Computed values

Formula	Symmetry	Theory	450 nm reflectance [%]	550 nm reflectance [%]	633 nm reflectance [%]	650 nm reflectance [%]
Pd2Sn	P63/mmc	DFT (r2SCAN)	44	46	59	61